Calculated properties

compound & system & theory & remark & site-averaged aa component of the Ca Born effective charge tensor [e] & average Born dynamical charge of Ca along b [e] & ⟨Z*$_{cc}$⟩ of Ca [e] & site-averaged aa component of the K Born effective charge tensor [e] & average Born dynamical charge of K along b [e] & ⟨Z*$_{cc}$⟩ of K [e] \\
\hline
perovskite CaTiO$_{3}$ with 4 K at Ca sites and 4 Ta at Ti sites among 8 formula units & one quasi-random cell, stress-free, space group P1, pseudocubic axes a ≤ b ≤ c & PBEsol on r2SCAN+rVV10 geometries & not checked against measurements & 2.49 & 2.58 & 2.43 & 1.17 & 1.12 & 1.20 \\